DFT results

| formula | space group | method | theoretical band gap [eV] |
|---|---|---|---|
| Np1 Pa1 Se4 Tl2 | P2/m | HSE06 | 0.00 |
| Ga2SbSe4 | P4/nnc | HSE06 | 2.48 |
| F14 Na5 V3 | Cccm | HSE06 | 3.60 |
| Bi2 Fe1 O6 Zn1 | R3 | r2SCAN+U | 0.26 |
| LiV2Br6 | P-31m | HSE06 | 0.95 |
| As1 Mn1 Rb1 | P4/nmm | GW (G0W0 from r2SCAN) | 1.42 |
| C3H9NO3S | P212121 | HSE06 | 7.63 |
| Ag1 Cl6 Cu2 Rb2 | C2/m | r2SCAN+U+rVV10 | 0.00 |